TiN(100) (bare) versus OH-terminated a-Al2O3 at 7.2 per nm², initial uptake of tricarbonyl(cycloheptatriene)molybdenum after the inhibitor butanal (100 Pa; a full layer wherever it stays), partial pressure of the precursor: 10 Pa / transition-state theory on r2SCAN+rVV10 (no better than guessing on published processes) (remark: this method missed its lab check on sticking probabilities; first steps on ideal surfaces, not a film's selectivity; one patch of a glass that a learned potential made; the slab has a lower form; this approach missed its lab check on selectivity; uptake on Al2O3 is rough; uptake on TiN(100) may be too low) / orders of magnitude in uptake-rate ratio, TiN(100) over Al2O3, at 150 °C: -26.3 / orders of magnitude in uptake-rate ratio, TiN(100) over Al2O3, at 250 °C: -21.5 / orders of magnitude in uptake-rate ratio, TiN(100) over Al2O3, at 350 °C: -18.2